First-principles data

When MoSc2Na3O6 [#12] is calculated with r²SCAN+U, the separation of the two highest valence bands in the VBM spin channel is 0.02 eV.
We ran r²SCAN on CrAg2F8 [#2] and found that its separation of the two highest valence bands in the VBM spin channel is 0.00 eV.
When perovskite TcCaO3 is calculated with r²SCAN, the separation of the two highest valence bands in the VBM spin channel is 0.00 eV.
We ran r²SCAN+U+rVV10 on C6H12MnO14P2 [#2] and found that its separation of the two highest valence bands in the VBM spin channel is 0.38 eV and its energy spacing ΔE between the α- and β-spin valence-band tops is 1.09 eV.
We ran r²SCAN+rVV10 on YbNaCl4 [#13] and found that its separation of the two highest valence bands in the VBM spin channel is 0.00 eV.
When AgCr(SeO3)2 [Pna21] is calculated with r²SCAN+U, the separation of the two highest valence bands in the VBM spin channel is 0.06 eV.
We ran r²SCAN+rVV10 on C22H26CuF6N6O2Si [#2] and found that its separation of the two highest valence bands in the VBM spin channel is 0.11 eV and its energy spacing ΔE between the α- and β-spin valence-band tops is 0.10 eV.
When Ra3MnO5 [I4/mcm] is calculated with r²SCAN+U, the separation of the two highest valence bands in the VBM spin channel is 0.11 eV.